Computed values

PBE predicts that elpasolite Rb2KFeF6 has a highest spin moment of any atom of 4.299 Bohr magnetons.